Calculated properties

With PBE, we obtain for HfN on nitride planes Al·Al·Al·Al·Al·Al·Al·Al·Al·Al·Ga on GaN at −2% strain, Al in channel plane 6 (remark: planes in order from the GaN) a sheet electron density of 27.5 10¹²/cm², an avg. barrier height of 1.29 eV, a minimum rumpling of a nitride plane of 0.60 angstrom, a 2DEG depth of 13.0 angstrom and a subband level spacing ΔE_sub of 0.200 eV. Calculations on TiN on nitride planes Al·Al·Al·Al·Al·Al·Al·Ga·Ga·Ga·Ga on GaN at −1% strain, In in channel plane 3 with PBEsol (remark: planes in order from the GaN) yield a sheet electron density of 12.5 10¹²/cm², an avg. barrier height of 1.74 eV, a minimum rumpling of a nitride plane of 0.58 angstrom, a 2DEG depth of 5.73 angstrom and a subband level spacing ΔE_sub of 1.03 eV. With LDA, we obtain for TaC on nitride planes Al·Al·Al·Al·Al·Al·Al·Al·Al·Al·Al·Al on GaN at +0% strain, In in channel plane 3 (remark: planes in order from the GaN) a sheet electron density of 24.9 10¹²/cm², an avg. barrier height of 2.14 eV, a minimum rumpling of a nitride plane of 0.55 angstrom, a 2DEG depth of 5.44 angstrom and a subband level spacing ΔE_sub of 0.972 eV. Calculations on the NbN/(AlN)_8/GaN stack at −2.4% strain with In in atomic layer 4 of the channel with PBEsol (remark: planes in order from the GaN) yield a sheet electron density of 21.2 10¹²/cm², a minimum rumpling of a nitride plane of 0.60 angstrom, a 2DEG depth of 7.91 angstrom and a subband level spacing ΔE_sub of 1.17 eV. With PBE, we obtain for the TiC/(AlN)_11/GaN structure at ε = +0.5% with In in atomic plane 4 of the channel (remark: planes in order from the GaN) a sheet electron density of 13.6 10¹²/cm², an avg. barrier height of 2.17 eV, a minimum rumpling of a nitride plane of 0.57 angstrom, a 2DEG depth of 7.96 angstrom and a subband level spacing ΔE_sub of 0.949 eV. Calculations on the −2.4%-strained heterostructure on GaN with an 8 ML nitride barrier ordered Al/Al/Al/Ga/Al/Al/Ga/Al, Ti on top and In incorporated in channel monolayer 3 with PBE (remark: planes in order from the GaN) yield a sheet electron density of 13.6 10¹²/cm², an avg. barrier height of 1.47 eV, a 2DEG depth of 5.99 angstrom and a subband level spacing ΔE_sub of 1.15 eV. With LDA, we obtain for the +0.5%-strained heterostructure on GaN with a 7 ML AlN layer, a 3 ML GaN layer, Zr on top and In incorporated in channel monolayer 4 (remark: planes in order from the GaN) a sheet electron density of 30.1 10¹²/cm², an avg. barrier height of 1.40 eV, a minimum rumpling of a nitride plane of 0.54 angstrom, a 2DEG depth of 7.32 angstrom and a subband level spacing ΔE_sub of 0.973 eV. With LDA, we obtain for the NbC/(AlN)_11/GaN structure at ε = −2.4% with In in atomic plane 3 of the channel (remark: planes in order from the GaN) a sheet electron density of 17.7 10¹²/cm², an avg. barrier height of 2.29 eV, a minimum rumpling of a nitride plane of 0.59 angstrom, a 2DEG depth of 5.63 angstrom and a subband level spacing ΔE_sub of 1.21 eV. With PBE, we obtain for the Sc/AlN/GaN heterostructure with a 12-monolayer barrier and In in plane 3 of the channel under −2.4% strain (remark: planes in order from the GaN) a sheet electron density of 33.0 10¹²/cm², an avg. barrier height of 1.70 eV, a minimum rumpling of a nitride plane of 0.61 angstrom, a 2DEG depth of 5.93 angstrom and a subband level spacing ΔE_sub of 1.20 eV.